| crystal | symmetry | system | method | D(E) averaged from about 0.2 eV below to about 0.2 eV above EF [states/eV per atom] | average band velocity magnitude at EF [10⁵ m/s] |
|---|---|---|---|---|---|
| HfSeTe | P3m1 | at 4.5 GPa | optB88-vdW | 0.207 | 3.776 |